r2SCAN+rVV10 predicts that the reaction Ru(C5H5)* + H2 → RuH* + CpH on methylated amorphous SiO2 (a model of SiOCH), with 2.8 Si-CH3 and 1.4 OH per nm², carrying the product of O-H* + RuCp2 → O-Ru(C5H5)* + CpH (1.45 nm² cell) (remark: its electronic state is in doubt; one patch of a glass that a learned potential made; the slab may have a lower form) has a d$_{TS}$(H–C) of the bond formed in the reaction of 1.10 angstrom, a d$_{TS}$(Ru–H) of the bond formed in the reaction of 1.58 angstrom, a H-H distance at the transition state, for a bond that the reaction breaks of 3.00 angstrom, a smallest of the 5 scissile ruthenium–carbon bond distances at the transition state of 2.07 angstrom, a longest ruthenium–carbon distance in the transition state among the 5 such bonds broken in the reaction of 2.45 angstrom and a lower bound on ν$_{imag}$ of the transition state of 151 cm^-1.